First-principles data

Calculations on the 193Ir Mössbauer resonance in IrNi2Co (space group P2/m) with r²SCAN yield a quadrupole splitting ΔEQ of Ir of 0.84 mm/s, an electric field gradient Vzz at Ir of 5.31 ×10²¹ V/m² and an EFG asymmetry parameter η at the Ir site of 0.43.
Calculations on the 197Au Mössbauer resonance in Au2La5C2 (space group Pbam) with r²SCAN yield a quadrupole splitting ΔEQ of Au of 3.25 mm/s, an electric field gradient Vzz at Au of 28.6 ×10²¹ V/m² and an EFG asymmetry parameter η at the Au site of 0.67.
With r2SCAN + SOC, we obtain for Co3ScB (space group Pm-3m) an orbital moment of Sc for c-axis magnetisation of -0.003 Bohr magnetons, an orbital moment of Co for c-axis magnetisation of 0.028 Bohr magnetons, an orbital moment of B for c-axis magnetisation of -0.003 Bohr magnetons, a mL(Sc) with spins along the a direction of -0.001 Bohr magnetons, a mL(Co) with spins along the a direction of 0.033 Bohr magnetons and a mL(B) with spins along the a direction of 0.001 Bohr magnetons.
Calculations on the 193Ir Mössbauer spectrum of La6CoRh2Ir (space group R3) with r²SCAN yield a quadrupole splitting ΔEQ of Ir of -2.05 mm/s, an electric field gradient Vzz at Ir of -13.3 ×10²¹ V/m² and an EFG asymmetry parameter η at the Ir site of 0.00.
With r2SCAN + SOC, we obtain for Zn8PdCo2 (space group Immm) a magnetic anisotropy energy density of 0.077 MJ/m³ and a magnetic anisotropy energy (MAE) of 0.036 meV per magnetic atom.
Calculations on Au2Mg2Ba7 (space group Cmmm) with r²SCAN yield an electric field gradient Vzz at Mg of -0.32 ×10²¹ V/m², an EFG asymmetry parameter η at the Mg site of 0.84, a Mg quadrupolar coupling constant CQ (absolute value) of 1.56 MHz, a highest-frequency Mg NQR line of 0.424 MHz, an electric field gradient Vzz at Au of -17.2 ×10²¹ V/m² and an EFG asymmetry parameter η at the Au site of 0.04.
Calculations on melt-quenched amorphous S-Ga (29 at.% Ga, balance S) with r2SCAN with HSE06's shift yield a theoretical optical gap E_opt from Tauc extrapolation of 2.379 eV.
Calculations on P4mm BaTiO3(100) on F-43m ZnS(110) with r2SCAN+rVV10 with HSE06 band edges yield a VBO (BaTiO3 relative to ZnS) of -1.32 eV and a CBO (BaTiO3 relative to ZnS) of -1.44 eV.
Calculations on Cs2AuBr4 (space group P4/mmm) with r2SCAN+rVV10 yield an electric field gradient Vzz at Au of 21.1 ×10²¹ V/m² and an EFG asymmetry parameter η at the Au site of 0.00.
With r²SCAN, we obtain for LiLaC2N4 (space group P21/m) (at a temperature of 300 K) a % of heat-carrying phonon scattering from 4ph processes of 7 and a percentage of lattice thermal conductivity from wave-like tunnelling of 6.
With r2SCAN + SOC, we obtain for antimony trisulfide (Sb2S3) (space group C2/m) (remark: The undoped crystal's own electrons and holes change the coefficient by 10 μV/K or more up to 10¹⁸ per cm³ at 900 K, and the second set's often at heavier doping and lower temperature too. Those values hang on the gap, and on giving electrons and holes the same relaxation time. r2SCAN usually makes a gap too narrow. HSE06 gives these bands a gap of 1.69 eV) a largest principal value of the undoped σ/τ tensor at 600 K of 4.3e-05 ×10¹⁸ per Ω m s, a second-largest principal value of intrinsic σ/τ at 600 K of 2.8e-05 ×10¹⁸ per Ω m s and an undoped electrical conductivity over relaxation time along the third principal axis at 600 K of 2.5e-05 ×10¹⁸ per Ω m s.
Calculations on monoclinic CaGa4O7(20-1) on monoclinic Ga4GeO8(20-1) with r2SCAN+rVV10 yield a work of separation of 0.59 J/m^2.
Calculations on Sr(Si) in diamond cubic silicon with r2SCAN with HSE06 band edges yield a (0/1-) charge transition level above the VBM of 0.70 eV and a (0/1-) charge transition level below the CBM of 0.45 eV.
Calculations on V(As) in InCdAsS (space group R3m) with DD-RSH-CAM yield a (3+/1+) charge transition level above the VBM of 0.14 eV and a (3+/1+) charge transition level below the CBM of 0.95 eV.
Calculations on C10H16N4O8P2 (space group P-1) with r2SCAN+rVV10 shifted to the HSE06 gap yield an Abbe's number of 6.7.
Calculations on IrAc2LiO6 (space group P21/c) with r²SCAN yield an electric field gradient Vzz at Ir of 21.8 ×10²¹ V/m², an EFG asymmetry parameter η at the Ir site of 0.92 and an Ir quadrupolar coupling constant CQ (absolute value) of 430 MHz.
Calculations on Ga2Ni2Y (space group P4/nmm) with r²SCAN yield an A^U of 0.84.
With r2SCAN+rVV10 with HSE06 band edges, we obtain for tetragonal CuGaSe2(110)/orthorhombic Bi2GeO5(110) (remark: this method missed its lab check) a CBO (CuGaSe2 relative to Bi2GeO5) of 0.13 eV.
Calculations on IrFr2F6 (space group I4/mmm) with r²SCAN yield a bandgap calculated with spin–orbit coupling (SOC) of 0.79 eV.
With HSE, we obtain for V(Cd) in CdHgTe2 (space group Cm) (position 2a, x/a = 0.75, y/b = 0, z/c = 0.25) (remark: further charges may be stable) a (2+/0) charge transition level above the VBM of 0.09 eV and a (2+/0) charge transition level below the CBM of 0.64 eV.
With r²SCAN, we obtain for Au4Pt2Sr (space group I4/mmm) an electric field gradient Vzz at Pt of -12.0 ×10²¹ V/m² and an EFG asymmetry parameter η at the Pt site of 0.00.
Calculations on interstitial Fe in B-Ta2O5 (space group C2/c) with r2SCAN with HSE06 band edges (remark: further charges may be stable) yield a (4+/3+) charge transition level above the VBM of 1.14 eV, a (4+/3+) charge transition level below the CBM of 3.55 eV, a (3+/2+) charge transition level above the VBM of 2.85 eV, a (3+/2+) charge transition level below the CBM of 1.85 eV, a (2+/1+) charge transition level above the VBM of 3.66 eV and a (2+/1+) charge transition level below the CBM of 1.03 eV.
Calculations on Ru2CoHfC (space group P4/mmm) with r²SCAN yield a spin-wave stiffness of 709 meV Å² and an exchange stiffness of 5.2 pJ/m.
Calculations on OsRb3H7 (space group Fmm2) with r²SCAN yield an electric field gradient Vzz at Os of -14.0 ×10²¹ V/m², an EFG asymmetry parameter η at the Os site of 0.10, an Os quadrupolar coupling constant CQ (absolute value) of 291 MHz and a highest-frequency Os NQR line of 146 MHz.
Calculations on rhombohedral BiAlO3(11-20)/hexagonal MoS2(0001) with r2SCAN+rVV10 with HSE06 band edges (remark: this method missed its lab check) yield a CBO (BiAlO3 relative to MoS2) of 0.32 eV.
Calculations on a substitutional vanadium impurity at the lanthanum site in La2BaO4 (space group Fd-3m) (at the allowed chemical potentials that minimize its formation energy) with r2SCAN with HSE06 band edges (remark: further charges may be stable) yield a formation energy E_f of the defect with charge -4 for a Fermi level at the top of the valence band of 20.82 eV.
With r2SCAN+rVV10, we obtain for the 197Au Mössbauer resonance in thallium tetrachloroaurate (TlAuCl4) (space group C2/c) a quadrupole splitting ΔEQ of Au of 0.39 mm/s, an electric field gradient Vzz at Au of 3.47 ×10²¹ V/m² and an EFG asymmetry parameter η at the Au site of 0.60.
With r²SCAN, we obtain for the 197Au Mössbauer resonance in Zn6AuAg2 (space group C2/m) a quadrupole splitting ΔEQ of Au of 1.59 mm/s, an electric field gradient Vzz at Au of 14.7 ×10²¹ V/m² and an EFG asymmetry parameter η at the Au site of 0.34.
With r²SCAN, we obtain for the 197Au Mössbauer resonance in Au2Cu3Y (space group P6/mmm) a quadrupole splitting ΔEQ of Au of -1.50 mm/s, an electric field gradient Vzz at Au of -14.2 ×10²¹ V/m² and an EFG asymmetry parameter η at the Au site of 0.00.
Calculations on zinc-blende BeTe(100)/tetragonal Pb2ZrTiO6(110) [perovskite (100)] with r2SCAN+rVV10 with HSE06 band edges yield a VBO (BeTe relative to Pb2ZrTiO6) of 1.98 eV and a CBO (BeTe relative to Pb2ZrTiO6) of 1.25 eV.
Calculations on Hg3NaCs4F12 (space group Im-3m) with r²SCAN yield an electric field gradient Vzz at Hg of -10.6 ×10²¹ V/m².
Calculations on CsFePuS3 (space group P21/m) with r2SCAN+rVV10 yield a Cs 5p orbital occupancy per atom of 6.0, a normalized first moment of the occupied Cs 5p projected density of states about EF of -9.12 eV, a Fe 3d orbital occupancy per atom of 6.4, a normalized first moment of the occupied Fe 3d projected density of states about EF of -3.53 eV, a Pu 6d orbital occupancy per atom of 2.1 and a Pu 5f orbital occupancy per atom of 5.3.